Computed values

We ran r²SCAN+rVV10 on the ligand transfer F* + Si(CH3)4 → CH3* + SiF(CH3)3, which hands CH3 to a top Y atom (originally bonded to 8 F) on (010) YF3 surface (1.66 nm² surface cell) and found that its d(C–Y) of the new bond in the product is 2.58 Å.